Calculated properties

Calculations on the reaction Ru(cyclo[CCHCHCHCHCH])* → Ru* + cyclo[CCHCHCHCHCH]* on Ru(10-11) with harmonic transition-state theory on RPBE//rev-vdW-DF2 (remark: an adsorbate's ring lies on the surface, and has nearly left its metal) yield a decadic logarithm of the forward rate coefficient in s⁻¹ at 200 °C of 7.6, a decadic logarithm of the forward rate coefficient in s⁻¹ at 300 °C of 8.6 and a decadic logarithm of the forward rate coefficient in s⁻¹ at 400 °C of 9.3.
With r²SCAN, we obtain for an extra Re atom in amorphous WSi2 (relaxed from the largest voids, mean over sites) (remark: a learned potential made the glass) a net atomic charge of Re from Bader analysis, saddle point of the easiest hop of -0.75 e, a Bader atomic volume of Re at the saddle point of the lowest-barrier jump of 18.2 Å³, a Re magnetic moment at the saddle point of the easiest hop of 0 Bohr magnetons and a closest-atom distance from Re at the transition state of the lowest-barrier diffusion hop of 2.35 Å.
With HSE06 on r²SCAN geometries, we obtain for an O atom (bonded to 1 In, 1 Ga and 1 Zn; 3.13 Å from the defect) at an O vacancy (charge 0; the missing O was bonded to 1 Ga and 3 Zn; nearest metals Ga at 1.4 Å, Zn at 1.7 Å, Zn at 1.7 Å, Zn at 2.3 Å and Zn at 3.3 Å) in amorphous phase of In-Ga-Zn-O with 1:1:2 cation stoichiometry (remark: such values missed their lab check; a learned potential made the glass) an electric quadrupole coupling constant C_Q of the O-17 nucleus of 4.29 MHz.
With ωB97X-D3(BJ), we obtain for an intermediate of the gas-phase ligand exchange PtF6 + SiH3N(CH3)2 → Pt(N(CH3)2)F5 + SiH3F (triplet, whose only reacting bonds are the old Pt-F and the new Si-F) a Pt-F bond length (bond that breaks during the reaction) of 2.09 Å, a Mayer bond order of the Pt–F bond broken in the reaction of 0.27, a Si-N bond length (bond that breaks during the reaction) of 6.00 Å, a Mayer bond order of the Si–N bond broken in the reaction of 0.00, a Pt-N internuclear distance for the bond formed in going from reactants to products of 3.26 Å and a Pt–N Mayer BO (bond made in the reaction) of 0.00.
With ωB97X-D3(BJ), we obtain for the reactant complex of the gas-phase abstraction Ir(Me-amd)(CO)2 + NH2 → Ir(CH3NC(CH2)NCH3)(CO)2 + NH3 (doublet; Me-amd: N,N'-dimethylacetamidinate) a C-H bond length (bond that breaks during the reaction) of 1.10 Å, a Mayer bond order of the C–H bond broken in the reaction of 0.93, a N-H internuclear distance for the bond formed in going from reactants to products of 2.79 Å and a N–H Mayer BO (bond made in the reaction) of 0.00.
With r²SCAN, we obtain for a Si dangling bond (backed by three Si, a centre of the Pb family) with added NH2 near the interface of SiO2 on Si0.75Ge0.25(110) strained to Si (0.8 Å into the Si0.75Ge0.25 from interface 2) (remark: one site in one model; shallow levels aren't counted; a lower structure may be missing; its depth differs with its charge) a stable charge state q for EF anywhere in the Si0.75Ge0.25 band gap of 0.00 e.
With HSE06 on r²SCAN geometries, we obtain for a Ga atom (bonded to 4 O; 2.59 Å from the defect) at interstitial H (charge +1; as a hydroxyl; nearest metals Ga at 2.3 Å, Ga at 2.4 Å, Ga at 2.5 Å, Ga at 2.6 Å and Ga at 3.4 Å) in a-Ga-Zn-O (cation ratio Ga:Zn = 5:1) (remark: such values missed their lab check; a learned potential made the glass; includes a lasting rearrangement of the glass) a C_Q (e²qQ/h) of ⁷¹Ga of 23.7 MHz.
With DD-PBE0, we obtain for H at an interstitial site in amorphous Ga-Sn oxide (Ga:Sn = 1:1 at. ratio) (remark: a learned potential made the glass; not checked against measurements; some of its traps are shallow in r2SCAN, and may ionise in a larger cell) a standard deviation across sites of the energy of a hydroxyl next to two trapped electrons relative to the hydride in charge state -1 of 0.46 eV.
With r²SCAN, we obtain for Ag_Ga in gallium(III) phosphide (net spin 2 μB at charge 0 and 1 μB at charge -1) (remark: the spin is unsure; such values missed their lab check) a relaxation energy in charge state 0, from the equilibrium geometry of charge state -1 of 0.09 eV, a Huang–Rhys factor S for relaxation in charge state 0 from the geometry of charge state -1 of 4.8, an effective mode energy in charge state 0, one-dimensional 0/-1 configuration coordinate of 15 meV, a relaxation energy in charge state -1, from the equilibrium geometry of charge state 0 of 0.10 eV, a Huang–Rhys factor S for relaxation in charge state -1 from the geometry of charge state 0 of 5.1 and an effective mode energy in charge state -1, one-dimensional 0/-1 configuration coordinate of 16 meV.
With r²SCAN+rVV10, we obtain for one HF molecule in GeSe2 in the amorphous state (at one cell's bottleneck, centred 2.61 Å from the nearest atom of the undisturbed glass, closest contact H to Se 2.14 Å, at the transition state) (remark: a learned potential made the glass) a highest harmonic eigenfrequency of the guest with the glass immobilised of 3330 cm^-1, an ω_harm of the guest (2nd highest mode, fixed host) of 620 cm^-1, a 3rd largest harmonic wavenumber of the guest species with the host immobilized of 530 cm^-1, a 4th largest harmonic wavenumber of the guest species with the host immobilized of 230 cm^-1 and a 5th largest harmonic wavenumber of the guest species with the host immobilized of 130 cm^-1.
Calculations on an O atom (neighbours In at 2.14 Å (which has 6 O), In at 2.16 Å (5 O), In at 2.16 Å (6 O), In at 2.32 Å (6 O)) in amorphous In-Zn oxide (In:Zn = 5:1) (defect-free, quenched sample 1, 1 eV broadening, energy scale calibrated to ZnO's measured peak) with LAK with a full core hole on r²SCAN geometries (remark: such values missed their lab check; a learned potential made the glass) yield a X-ray absorption onset E_onset at the O K edge (0.25 Mb criterion) of 531.43 eV, a centre of gravity of the oxygen K-edge X-ray absorption spectrum over 528–548 eV of 538.25 eV, a position of the 1st of 4 absorption peaks at the O K edge of 533.3 eV, an O K-edge NEXAFS peak energy (2nd peak out of 4) of 536.9 eV, a photon energy at the 3rd of 4 O K-edge absorption maxima of 539.0 eV and a photon energy of the 4th of 4 absorption maxima at the oxygen K edge of 544.1 eV.
Calculations on W substituting for Al at the Σ3 (111)[1-10] symmetric tilt grain boundary in CsCl-type NiAl (3.52 solute atoms per nm²) with r²SCAN + Landauer transport (remark: this method missed its lab check on pure metals' clean boundaries; may not be converged) yield a solute-induced increase in specific grain boundary resistance of 0.543 fΩ m², a specific resistance (resistance × area) of 1.24 fΩ m², an average reflection probability R of 57.3 % and a Landauer conductance per unit cross-sectional area of 0.4612 ×10¹⁵ S/m².
With HSE, we obtain for Zr on Si's site next to a vacancy of Si in α-quartz SiO2 in P3221 (net spin 1 μB at charge +1 and 0 μB at charge 0) (remark: such energies were too low in their lab check) a vertical optical emission energy, conduction band to defect, charge +1 before capture of 4.78 eV and an E_abs for hole photoemission to the valence band from q = +1 (vertical) of 3.04 eV.
With HSE06 on r²SCAN+rVV10 geometries, we obtain for Cr-doped rocksalt GaN with 4.17% of the cation sites substituted (stress-free, one quasi-random Ga46Cr2N48 cell) (remark: not checked against measurements) an E_VBM − E_VBM(wurtzite), aligned at the anions of -1.19 eV and a ΔCBM vs. wurtzite, anion alignment of -1.10 eV.
With LAK on r²SCAN geometries, we obtain for an O atom (bonded to 4 In; 3.09 Å from the defect) at interstitial H (charge -1; as a hydroxyl; nearest metals In at 2.6 Å, In at 2.7 Å, In at 3.2 Å, In at 3.2 Å and In at 3.4 Å) in a-In-Zn-O (cation ratio In:Zn = 1:1) (remark: such values missed their lab check; a learned potential made the glass; it may ionize in a larger cell; metals trap two of the electrons, and in HSE06 such forms are almost never as stable as charge +1) an electric quadrupole coupling constant C_Q of the O-17 nucleus of 2.31 MHz.
With HSE, we obtain for Ti on Hf's site next to Zr on Hf's site in monoclinic HfO2 in P21/c (charge -1, spin 1/2, about C1 symmetry, nucleus: Ti with 7 O at 2.03 to 2.32 Å, part of the defect and with the most spin) (remark: not checked against measurements) an e²qQ/h of ⁴⁷Ti of 64.2 MHz and a η_EFG of 0.62.